Formula  Space group  Case  Method  Remark  Result
MgAuZn  I4mm  -  r2SCAN  -  Au quadrupolar coupling constant C_Q (absolute value) 207 MHz; maximum gold nuclear quadrupole resonance (NQR) frequency 104 MHz
GaLaSr2O5  Fmmm, orthorhombic  vanadium dopant on a gallium site  r2SCAN with HSE06 band edges  -  free-to-bound emission linewidth at room temperature (hole capture in charge state +1) 0.73 eV
GaIrCoY2  Imm2, orthorhombic  -  r2SCAN + SOC  -  Ir orbital moment for magnetization along the b axis 0.026 μB; iridium orbital moment m_orb for S ∥ c 0.019 μB
Sn(100) on YAlO3(010) (orthorhombic perovskite structure)  -  -  r2SCAN+rVV10 with HSE06 band edges  -  Φ_Bn 3.20 eV
Sn4Au2Co  C2/m, monoclinic  -  r2SCAN  -  EFG asymmetry parameter η at the Co site 0.32; electric field gradient V_zz at Au -19.5 ×10²¹ V/m²; EFG asymmetry parameter η at the Au site 0.33
IrRhNiCr  Pmm2, orthorhombic  -  r2SCAN + SOC  -  magnetocrystalline anisotropy K 1.60 MJ/m³; anisotropy energy E_ani 0.26 meV per magnetic atom
YCrO4  I4122  -  r2SCAN+U  -  298 K rms displacement ⟨u_c²⟩^(1/2) of yttrium atoms 0.063 angstrom; u_rms of Y perpendicular to c at 298 K 0.073 angstrom; 298 K rms displacement ⟨u_c²⟩^(1/2) of chromium atoms 0.057 angstrom; u_rms of Cr perpendicular to c at 298 K 0.071 angstrom; 298 K rms displacement ⟨u_c²⟩^(1/2) of oxygen atoms 0.084 angstrom; u_rms of O perpendicular to c at 298 K 0.101 angstrom
NiIr3  P4/mmm  -  r2SCAN + SOC  -  magnetocrystalline anisotropy K 0.97 MJ/m³; anisotropy energy E_ani 0.32 meV per magnetic atom; magnetization due to electron spin 0.11 T
amorphous Al2O3  -  Bi on Al's site, mean over sites  HSE06  this method failed its lab check; a learned potential made the glass  (2+/0) level relative to the valence band maximum 0.91 eV
AuFeTe4  C2/m, monoclinic  -  r2SCAN + SOC  -  m_orb(Fe) for M ∥ [4 0 −3] 0.107 μB; Fe orbital moment for magnetization along the b axis 0.106 μB
orthorhombic NiSi (001)/orthorhombic BiVO4 (010)  -  -  r2SCAN+rVV10 with HSE06 band edges  this method failed a lab check: a barrier's change between two metals on one substrate  Φ_Bn 0.40 eV
Al2CuAgO4  P-6m2, hexagonal  -  r2SCAN + SOC  The undoped crystal's own electrons and holes change the coefficient by 10 μV/K or more up to 10¹⁸ per cm³ at 900 K, and the second set's often at heavier doping and lower temperature too. Those values hang on the gap, and on giving electrons and holes the same relaxation time. r2SCAN usually makes a gap too narrow. HSE06 gives these bands a gap of 2.34 eV  S_undoped(600 K) -487 μV/K
VFrS3  P-1, triclinic  -  r2SCAN+rVV10 shifted to the HSE06 gap  -  long-wavelength refractive index 2.56; electronic dielectric constant 6.64; n at 589 nm 2.66; Δn(λ → ∞) 0.668; double refraction for 589 nm light 0.585; photon energy at which the direct absorption coefficient reaches 1 μm⁻¹ 1.64 eV
PaLiBr4  C2/m, monoclinic  -  r2SCAN+rVV10 shifted to the HSE06 gap  -  n at 589 nm 1.64
NiZr2P2  P63/mmc, hexagonal  -  HSE06 + SOC  -  intrinsic Seebeck coefficient along the c axis at room temperature -7 μV/K
SnZnO3  R-3c, rhombohedral  holes in the valence band  HSE06 + SOC  -  maximum power factor per unit relaxation time (PF/τ) at room temperature 23 ×10¹⁰ W/(m K² s); maximum power factor per unit relaxation time (PF/τ) at 600 K 44 ×10¹⁰ W/(m K² s); maximum power factor per unit relaxation time (PF/τ) at 900 K 54 ×10¹⁰ W/(m K² s)